First-principles data

Formula; Space group; System; Method; Remark; Result
Mg5Rh4In(110) slab; P4/mmm; 8.8 Å thick; PBEsol; -; surface formation energy 1.49 J/m2
CdHgZn3Te5; Cm; -; PBEsol; -; atomic volume 30.3 Å^3/atom
Ca2Ni(001) slab; Cmcm; 6.0 Å thick; PBEsol; -; "avg. NN distance rNN 2.574 Å; extent of the slab's atomic coordinates along the surface normal 5.729 Å; shortest interatomic contact 2.306 Å"
TlAsS2; P-1; 2D sheet, 1 monolayer; SG4; -; electron affinity 3.39 eV
half-Heusler VCoGe; -; As_Ge center, on 1 of 8 sublattice sites; PBEsol; doubtful; "total spin moment per cell 0.126 μB; highest spin moment of any atom 0.024 μB"
Ge5Si4C; Imm2; Va_Si^{0} center (site 2 of 4), 50-atom simulation cell, with respect to the elemental phases; PET-MAD-S 1.6 (machine-learned potential); -; ΔEf 3.10 eV
Sn2Ge3Se4Te; Cm; -; PBEsol; doubtful: the gap is so narrow that the bands may be inverted; directional harmonic mean hole mass ⟨1/mh*⟩⁻¹ 0.488 m0
ScNi5Ga7; C2; Va_Ni^{0} center (next to 6 Ga and 4 Ni), 26-atom simulation cell, with respect to the elemental phases; PBEsol; -; ΔEf 1.53 eV
Pd8SnAs2; P-1; -; r²SCAN; -; "unit-cell parameter a 4.806 Å; unit-cell edge length b 5.713 Å; cell parameter along the c axis 7.258 Å; D_calc 10.67 g/cc; avg. NN distance rNN 2.513 Å; shortest interatomic contact 2.438 Å"
Sr5Ge3; I4/mcm; Ga_Ge center (8-fold site), on 1 of 12 sublattice sites; PET-OMAD-S (machine-learned potential); -; ΔE_sub 0.81 eV
In7RuSb8; Fmm2; closely spaced dopants; r²SCAN; doubtful; pair interaction energy E_int (negative values indicate attraction) -0.401 eV
CaRuGa2; R-3m; Va_Ru^{0} center, 32-atom simulation cell, with respect to the elemental phases; r²SCAN; -; ΔEf 0.78 eV
MgCd2HgTe4; Pm; Va_Te^{0} center (next to 3 Cd and 1 Mg), calculated in a cell of 32 atoms; HSE06; -; "calculated widest band gap in the vicinity of the Fermi level 1.448 eV; calculated HOMO-LUMO gap 1.448 eV"
SrCuZn3; C2/c; Ba substituting for Sr, 1 in 6; BEEF-vdW; -; density of electronic states g(E) within roughly 0.4 eV on either side of the Fermi level 0.533 states/eV per atom
CdSn4Te5; I4; -; HSE06; -; density of electronic states g(E) within roughly 0.2 eV on either side of the Fermi level 0.080 states/eV per atom
Ni5GeS2; I4/mmm; Ni_Ge^{0} center, calculated in a cell of 32 atoms; HSE06; -; "spin polarization P close to the Fermi level 35.45 %; highest spin moment of any atom 1.317 μB"